Simulation summary

formula & case & theory & remark & barrier height measured from the adsorbed state [eV] & TS energy relative to separated reactants [eV] & reverse reaction barrier with the products still adsorbed [eV] \\
\hline
hydroxylated α-cristobalite SiO$_2$(101) surface with a single-silanol density of 4.9 OH/nm² & etch step (*O)3Si(OH) + HI(g) → (*O)3SiI + H2O(g) (HI replacing OH), A = 1.63 nm² per surface cell & RPBE//r2SCAN+rVV10 & r2SCAN+rVV10 missed its lab check on barriers & 1.15 & 1.15 & 1.01 \\